{"compound": "ordered HfSnS2.5Se1.5", "space_group": "No. 156", "system": "V_S^0 defect (site 5 of 5), 48-atom cell", "method": "r²SCAN+D3(BJ)", "average outward displacement of the defect's nearest neighbors [Å]": 0.063, "maximum host-atom displacement [Å]": 0.065}